First-principles data

thermal ALD of Ir on Ir(111) from Ir(C2H4)2Cp, then O2, doses: 10 Pa for 2 s then 100 Pa for 10 s, with 5 s purges by a mean-field microkinetic model on rev-vdW-DF2 (worse than guessing on published processes) (remark: this model missed its lab check; the model has no sink for the precursor's carbon, so any that stays limits growth; self-limited growth) → net number of Ir atoms deposited per unit area per cycle at 300 °C 0.82 atoms/nm²